Computed values

When the (110) surface of Na5Cl4Br in C2/m (15.1 Å film) is calculated with r²SCAN, the electron affinity is 1.54 eV.
When trigonal RbMnVBr₆ (112̄0) in P312, trigonal (thickness t = 13.3 Å) is calculated with HSE, the electron affinity is 5.03 eV.
We ran LDA on orthorhombic Ca₂CdAs₂ (100) in Cmc2₁, orthorhombic (thickness t = 8.6 Å) and found that its electron affinity is 3.69 eV.
We ran r2SCAN+D3(BJ)+SOC on trigonal LiLuSTe (112̄0) in P3m1, trigonal (thickness t = 12.2 Å) and found that its electron affinity is 3.00 eV.
When a 2D sheet of monoclinic ZrPtSSe₃ in Cm, monoclinic (number of layers: 1) is calculated with LDA+SOC (remark: doubtful), the electron affinity is 4.98 eV.
We ran HISS on tetragonal Sr₃CaS₄ (110) in P4/mmm, tetragonal (thickness t = 5.9 Å) and found that its electron affinity is 1.32 eV.
We ran optPBE-vdW on the S_Se defect (next to 2 Hf and 1 Te) in a sheet of HfTeSe₄ (on 1 of 24 sublattice sites) and found that its electron affinity is 4.76 eV.
When orthorhombic InAlAsSb (100) in Pmn2₁, orthorhombic (thickness t = 10.8 Å) is calculated with HSE, the electron affinity is 3.66 eV.
When hexagonal CsVI₃ (101̄0) in P6₃/mmc, hexagonal (thickness t = 13.8 Å) is calculated with mBEEF (remark: not the ground state), the electron affinity is 2.35 eV.
We ran LDA on rhombohedral Pb₃Sn₂S₂Se₃ (112̄0) in R3m, rhombohedral (thickness t = 6.3 Å) (remark: doubtful: the cells may differ in a second way, such as a distortion that only some of them made, so their differences needn't come from the stated change) and found that its electron affinity is 4.17 eV.
We ran GGA-PBEsol on the Ti_In defect in a sheet of indium trichloride (on 1 of 8 sublattice sites) and found that its electron affinity is 5.02 eV.
We ran r²SCAN on trigonal In₂Al₂PAs₃ (112̄0) in P3m1, trigonal (thickness t = 6.2 Å) and found that its electron affinity is 4.26 eV.
We ran GGA-PBEsol on tetragonal NaBGeO₄ (100) in I4̄, tetragonal (thickness t = 4.8 Å) and found that its electron affinity is 1.59 eV.
When trigonal SrSbAsO₆ (112̄0) in P312, trigonal (thickness t = 5.1 Å) is calculated with SCAN+rVV10, the electron affinity is 3.35 eV.
When trigonal TlCdSbBr₆ (112̄0) in P312, trigonal (thickness t = 7.1 Å) is calculated with r2SCAN+rVV10, the electron affinity is 3.75 eV.
When rhombohedral Ge₅S₂Se₂Te (112̄0) in R3m, rhombohedral (thickness t = 7.8 Å) is calculated with HSE, the electron affinity is 3.79 eV.
When a slab cut parallel to the (100) plane of TlInSe (thickness t ≈ 11 Å (ordered-cell indices), Cs substitution at the outermost Tl sites) is calculated with r²SCAN, the electron affinity is 1.66 eV.
We ran r2SCAN+D3(BJ)-ATM on the Al_B defect in a sheet of boron monoselenide (on 1 of 32 sublattice sites) and found that its electron affinity is 2.96 eV.
When orthorhombic Sr₂ZrO₄ (010) in Pbam, orthorhombic (thickness t = 15.3 Å) is calculated with GGA-PBEsol, the electron affinity is 1.31 eV.
When monoclinic B₃PAsSb (010) in Cm, monoclinic (thickness t = 3.4 Å) is calculated with HISS+SOC, the electron affinity is 3.86 eV.
When rhombohedral MgCdS₂ (112̄0) in R3m, rhombohedral (thickness t = 6.1 Å) is calculated with r²SCAN, the electron affinity is 3.43 eV.
When trigonal MgZn₅Se₄Te₂ (101̄0) in P31m, trigonal (thickness t = 12.4 Å) is calculated with HSE, the electron affinity is 3.37 eV.
We ran GGA-PBEsol on tetragonal CdZn₄S₄Se (100) in I4̄m2, tetragonal (thickness t = 3.9 Å) and found that its electron affinity is 3.48 eV.
We ran r2SCAN+rVV10 on the Br_I defect in a sheet of thorium nitride iodide (25% Br-doped) and found that its electron affinity is 3.05 eV.
We ran GGA-PBEsol on rhombohedral Mg₂CdZn₂Se₅ (112̄0) in R3m, rhombohedral (thickness t = 8.2 Å) and found that its electron affinity is 3.88 eV.
When tetragonal Sr₂SbBr (101) in I4₁/amd, tetragonal (thickness t = 5.8 Å) is calculated with LDA, the electron affinity is 1.43 eV.
We ran GGA-PBEsol on orthorhombic Rb₂KOCl (110) in Cmcm, orthorhombic (thickness t = 15.8 Å) and found that its electron affinity is 1.11 eV.
When a 2D sheet of silicon diarsenide is calculated with HSE, the electron affinity is 3.67 eV.
When tetragonal Mg₂Zn₃Se₅ (100) in I4̄m2, tetragonal (thickness t = 8.1 Å) is calculated with HISS, the electron affinity is 3.33 eV.
When monoclinic Ba₅SnS₆ (010) in C2/m, monoclinic (thickness t = 19.9 Å) is calculated with HSE, the electron affinity is 1.09 eV.
We ran rev-vdW-DF2 on a 2D sheet of WMoTeS₂Se (remark: doubtful) and found that its electron affinity is 4.77 eV.
We ran optB88-vdW on the Te_Se defect in a sheet of Ni₂SeS₃ (on 1 of 6 sublattice sites) (remark: doubtful) and found that its electron affinity is 4.91 eV.